Calculated properties

| Compound | Symmetry | Functional | Result |
|---|---|---|---|
| Sr₂Gd₂Ge₂O | I4/mmm, tetragonal | DFT (r2SCAN) | average Sr Bader charge 1.37 e; average Gd Bader charge 1.54 e; average Ge Bader charge -2.18 e; average O Bader charge -1.46 e |
| β-Sr2SiO4 | P21/c | DFT (r2SCAN) | electron effective mass 0.45 m₀ |